Calculated properties

## CoRu8 (space group I4/mmm)
r²SCAN results
density: 12.00 g/cm³
energy above competing phases: 156 meV/atom
cohesive energy: 5.97 eV/atom
states at Fermi level: 0.98 per eV per atom